Computed values

crystal  functional  Hirshfeld atomic charge q(W) in the product [e]
addition channel of the gas-phase WOF4 + HBr reaction leading to W(OH)BrF4  ωB97X-D3(BJ)  0.87